DFT results

Ta6PtAl (Pm-3) was studied in MACE-MPA-0 (machine-learned potential), where its lowest optical phonon at the zone centre (negative if imaginary) equals 72.24 cm⁻¹. Within GFN1-xTB (tight binding), Ge3C (P3m1) is found to have a lowest optical phonon at the zone centre (negative if imaginary) of 42.43 cm⁻¹. Within DFT-PBE, CsPbI3 (Pm-3m) (on the lattice of CsPbBr3) is found to have a lowest optical phonon at the zone centre (negative if imaginary) of 16.60 cm⁻¹. Within DFT (r2SCAN), HgIn2Se4 (I-4) (+1.5% biaxial strain in the (001) plane) is found to have a lowest optical phonon at the zone centre (negative if imaginary) of 42.70 cm⁻¹. Within DFT (r2SCAN), B2NP (P3m1) is found to have a lowest optical phonon at the zone centre (negative if imaginary) of 286.3 cm⁻¹. Within rev-vdW-DF2, Ga2TeSe (R3m) (-3.6% biaxial strain in the (0001) plane) is found to have a lowest optical phonon at the zone centre (negative if imaginary) of 50.15 cm⁻¹. Within DFT (LDA), ScPbPBr2 (P-6m2) is found to have a lowest optical phonon at the zone centre (negative if imaginary) of -100.2 cm⁻¹. TaB2 (P6/mmm) (on the lattice of VB2) was studied in DFT-PBEsol, where its lowest optical phonon at the zone centre (negative if imaginary) equals 556.8 cm⁻¹. Within rev-vdW-DF2, Ga2AsBr (R3m) (+1% biaxial strain in the (0001) plane, other dimensions held) is found to have a lowest optical phonon at the zone centre (negative if imaginary) of 35.91 cm⁻¹. Within GFN1-xTB (tight binding), a 2D form of MoSe2 (+2% uniaxial strain in its plane, at right angles to a shortest lattice vector, other dimensions held) is found to have a lowest optical phonon at the zone centre (negative if imaginary) of 136.6 cm⁻¹. Within optB88-vdW, HfSSe (C2/m) is found to have a lowest optical phonon at the zone centre (negative if imaginary) of 54.64 cm⁻¹. Within Stillinger-Weber (force field), CdHgZnTe3 (P3m1) is found to have a lowest optical phonon at the zone centre (negative if imaginary) of 20.69 cm⁻¹.